We ran GGA-PBEsol on HfWO4 in Pc (+6.75% shear strain between [001] and [010]) and found that its energy relative to the unstrained cell is 19.64 meV/atom and its shear stress is 8.468 GPa.